{"formula": "amorphous HfO2 capacitor with W(110) electrodes and 6.2 excess O atoms per nm²", "case": "W atom (bonded to 2 O at 2.04 to 2.09 Å and 8 W at 2.64 to 3.26 Å; in the electrode's outer plane) in a stack", "xc": "LAK ΔSCF on r2SCAN geometries", "remark": "atoms' shifts narrowly missed their lab check; one small model of the interface; the stack has a lower, rebuilt form", "XPS binding energy of W 4f7/2 with respect to the Fermi level, calibrated to a single experimental line [eV]": 31.52, "W 4f core-level shift relative to the mean binding energy inside the electrode [eV]": 0.36}
{"formula": "clean W(110)", "case": "surface W atom (bonded to H and 10 W, and to As of the adsorbate; level with the adsorbate-free surface's top heavy atom; one of 3 alike) beside reacted AsH3 (split into As (on W) and 3 × H (on W)), θ = 0.88 nm⁻²", "xc": "RPBE ΔSCF on r2SCAN+rVV10 geometries", "remark": "its lab check passed, but had no case like this; other products may be lower", "Fermi-referenced W 4f7/2 XPS binding energy calibrated to a single measured peak [eV]": 31.29, "W 4f7/2 CLS relative to the substrate component [eV]": -0.10}
{"formula": "orthorhombic Hf0.5Zr0.5O2 between W(001) electrodes", "case": "W atom (bonded to 14 W at 2.70 to 3.25 Å; 3.1 Å into the electrode from the electrode's outer plane that the polarization points away from) in a stack", "xc": "r2SCAN ΔSCF", "remark": "atoms' shifts narrowly missed their lab check; one small model of the interface", "XPS binding energy of W 4f7/2 with respect to the Fermi level, calibrated to a single experimental line [eV]": 30.97, "W 4f core-level shift relative to the mean binding energy inside the electrode [eV]": 0.01}
{"formula": "Si3N4 (amorphous, 4.3 NH2 + 4.3 NH per nm²)", "case": "W atom (in C6O6W; bonded to 6 C) of reacted W(CO)6 (inserted into a surface Si-N bond), θ = 0.86 nm⁻²", "xc": "r2SCAN ΔSCF on r2SCAN+rVV10 geometries", "remark": "its lab check passed, but had no case like this; one small patch, and a learned potential made the glass; the surface is metastable, as it has a lower form; its calibration, in a metal, may not carry over; other products may be lower; less sure for a transition metal in a compound", "EB(W 4f7/2) (adsorbate-free surface E_vac = 0, calibrated to one experimental line) [eV]": 34.98}